First-principles data

r2SCAN+rVV10 predicts that a Cl atom (bonded to Mo, and to Rh of the surface; one of 2 alike) of intact adsorbed MoCl5 on uncovered (111) face of rhodium (coverage = 1.01/nm2) (remark: includes a rearrangement of the slab) has a bond distance R(Cl–Mo) of 2.40 Å, a distance from adsorbate Cl to the bonded surface Rh atom of 2.36 Å and a perpendicular height above the outermost heavy atom of the adsorbate-free substrate of 2.5 Å.